At the vdW-DF-cx level, a sheet of ScHfTe4 (space group P2/m) (2 layers) shows a calculated band gap Eg of 0.00 eV. At the DFT-HSE06 level, Co2LiGe (space group P4/mmm) shows a calculated band gap Eg of 0.00 eV. According to DFT-PBEsol, the (100) surface of InSeO3F (space group P21/m) (8.4 Å film) has a calculated band gap Eg of 2.73 eV. At the DFT-HSE06 level, the (110) surface of TaNbCrFe (space group P4mm) (6.5 Å film) shows a calculated band gap Eg of 0.00 eV. According to revPBE0, Sn3SiO8 (space group P-4m2) has a calculated band gap Eg of 4.81 eV. According to DFT-HSE06, a (001)-oriented surface of BaHfSe3 (space group Cmcm) (thickness t = 10.4 Å) has a calculated band gap Eg of 1.96 eV. At the DFT-HSE06 level, the (001) surface of BeP2 (space group P21/c) (10.3 Å film) shows a calculated band gap Eg of 0.84 eV. At the DFT-r2SCAN level, the (100) surface of CaRuNiGa2 (space group I-4m2) (8.3 Å film) shows a calculated band gap Eg of 0.00 eV. According to DFT-HSE06, the (110) surface of LaAuSn (space group F-43m) (9.7 Å film) has a calculated band gap Eg of 0.35 eV. At the r2SCAN+rVV10 level, a (11-20)-oriented surface of Pt2NiAg (space group R-3m) (thickness t = 8.2 Å) shows a calculated band gap Eg of 0.00 eV. According to DFT (LDA), Y3Al3In2N8 (space group P2/m) has a calculated band gap Eg of 1.87 eV. At the DFT-PBEsol level, Sr2Ni2As2N (space group P-1) shows a calculated band gap Eg of 0.00 eV. According to BLYP, Pt3B2 (space group R-3c) has a calculated band gap Eg of 0.00 eV. At the DFT-PBEsol level, Sc2Pt11AuIn2 (space group I4/mmm) shows a calculated band gap Eg of 0.00 eV. According to DFT-HSE06, a (001)-oriented surface of La4RuAu (space group C2/c) (thickness t = 12.2 Å) has a calculated band gap Eg of 0.00 eV. At the DFT-r2SCAN level, a (110)-oriented surface of TaCu5 (space group P4/mmm) (thickness t = 7.7 Å) shows a calculated band gap Eg of 0.00 eV.